With r²SCAN, we obtain for the (110) surface of Mn6Ni16As7 (Fm-3m) a surface energy γ of 1.49 J m⁻².
Calculations on the ZrNb2Tc (015) surface (Immm, no. 71) with r²SCAN yield an electron work function of 3.85 eV.
Calculations on indium-site silver in ordered In0.5Al0.5P (P-4m2, no. 115) with r²SCAN, against HSE06's band edges yield a donor CTL below the CB minimum of 2.00 eV, a deepest defect energy level (above the VBM or below the CBM, whichever is closer) of 1.10 eV, a defect PL peak position of 0.93 eV and a classical barrier for nonradiative carrier capture of 1.31 eV.
Calculations on Pd5GeSb (P6_3, no. 173) with r²SCAN+rVV10 yield a V/N of 15.9 Å³ per atom.
Calculations on Bi3TeS6 (P2_1/m, no. 11) with r²SCAN+rVV10 yield a V/N of 27.1 Å³ per atom.
Calculations on pyrochlore yttrium dititanate (Fd-3m, no. 227) with the study of doping limits (r²SCAN, against HSE06's band edges) yield a p-type Fermi level limit above E_v of 1.56 eV, an n-type Fermi-level limit below E_C of 0.43 eV and a doping limit (lesser of n-type and p-type) of 0.43 eV.
Calculations on the ScCoSn (101) surface (Pnma, no. 62) with RPBE (remark: on (101), N next to Co and Sc, H to Co) yield a RPBE energy barrier for NH3 dissociation from the molecularly adsorbed state of 0.75 eV and a RPBE transition-state energy for NH3 dissociation of -0.057 eV.
Calculations on the Sr2V3O9 (010) surface (Cc, no. 9) with r²SCAN+U+rVV10 yield a surface energy γ of 0.89 J m⁻².
With evGW0 from r²SCAN, we obtain for CaTa2O6 (Pnma) an E_g^dir (evGW₀) of 5.84 eV.
Calculations on LaAu2In4 (Pnma, no. 62) with r²SCAN yield a formation energy per atom of -0.56 eV/atom.
Calculations on V4W5Mo2 (C2/m, no. 12) with r²SCAN yield a V/N of 14.9 Å³ per atom.
Calculations on the LiZrSb (110) surface (P4/nmm, no. 129) with r²SCAN yield an electron work function of 2.81 eV.
With PBE0, we obtain for Y2ZrO5 (Pnma, no. 62) a V/N of 11.7 Å³ per atom.
With r²SCAN+rVV10, we obtain for the Zr2CoSi2 (112) surface (C2/m, no. 12) a surface energy γ of 2.43 J m⁻².
With PBEsol, we obtain for YSiO (P4/nmm, no. 129) a density ρ of 4.22 g/cm^3, a ΔE vs. competing phases of 128 meV per atom and a DOS at E_F of 0.21 per eV per atom.
With r²SCAN, we obtain for the YCo2Ge2 (116) surface (I4/mmm, no. 139) a surface energy γ of 1.44 J m⁻².